Task: estimate the r2SCAN result for sodium lanthanum oxide (NaLaO<sub>2</sub>) in I4<sub>1</sub>/amd.
Answer: calculated density 4.90 g/cm³, E<sub>compound</sub> − E<sub>competing</sub> phases -68 meV atom⁻¹ and atomization energy per atom 5.56 eV atom⁻¹

Task: estimate the RPBE result for yttrium iron boride (YFe<sub>2</sub>B<sub>2</sub>) in I4/mmm (compare: mixture).
Answer: volume calculated with the RPBE functional 12.57 A^3/atom, RPBE formation energy -0.419 eV atom⁻¹ and maximum local magnetic moment (RPBE) 0.74 μ_B